Computed values

Formula  Symmetry  System  Theory  Volume [Å³ per atom]
Ga2Mg5Bi  I4/mmm, tetragonal  -0.8% equibiaxial strain in (001)  PET-OMAD-S (machine-learned potential)  21.4